Crystal, Space group, Theory, Result
RbHgBrCl2, Cmcm, r²SCAN+rVV10, abs(C_Q) for Br 145 MHz; position of the highest-frequency peak in the bromine NQR spectrum 72.4 MHz; EFG V_zz (Cl) 18.6 ×10²¹ V/m²; chlorine electric field gradient (EFG) asymmetry parameter 0.04; abs(C_Q) for Cl 36.7 MHz; position of the highest-frequency peak in the chlorine NQR spectrum 18.3 MHz
Cu2Ni5Ta, I4/mmm, r²SCAN, abs(C_Q) for Cu 0.952 MHz; position of the highest-frequency peak in the copper NQR spectrum 0.476 MHz
Cl6Ga2I2Mn, C2/m, r²SCAN+U+rVV10, abs(C_Q) for Ga 20.2 MHz; position of the highest-frequency peak in the gallium NQR spectrum 10.4 MHz; EFG V_zz (I) 74.6 ×10²¹ V/m²; iodine electric field gradient (EFG) asymmetry parameter 0.05; abs(C_Q) for I 1240 MHz; position of the highest-frequency peak in the iodine NQR spectrum 372 MHz
LaMg4In2, P42/mnm, r²SCAN, abs(C_Q) for In 153 MHz; position of the highest-frequency peak in the indium NQR spectrum 25.5 MHz
Pt9SbTi2, P4/mmm, r²SCAN, abs(C_Q) for Sb 50.9 MHz; position of the highest-frequency peak in the antimony NQR spectrum 15.3 MHz
Na2S6Sr2U, C2/m, r²SCAN+rVV10, abs(C_Q) for Sr 25.8 MHz; position of the highest-frequency peak in the strontium NQR spectrum 4.30 MHz; EFG V_zz (U) 4.73 ×10²¹ V/m²; uranium electric field gradient (EFG) asymmetry parameter 0.56
O2RbSb, C2/c, r²SCAN, abs(C_Q) for Sb 502 MHz; position of the highest-frequency peak in the antimony NQR spectrum 142 MHz; EFG V_zz (O) 7.93 ×10²¹ V/m²; oxygen electric field gradient (EFG) asymmetry parameter 0.39; abs(C_Q) for O 4.91 MHz; position of the highest-frequency peak in the oxygen NQR spectrum 1.43 MHz
CuHfNi2, Pmmn, r²SCAN, abs(C_Q) for Ni 3.18 MHz; position of the highest-frequency peak in the nickel NQR spectrum 1.72 MHz; EFG V_zz (Cu) 4.46 ×10²¹ V/m²; copper electric field gradient (EFG) asymmetry parameter 0.19; abs(C_Q) for Cu 23.7 MHz; position of the highest-frequency peak in the copper NQR spectrum 11.9 MHz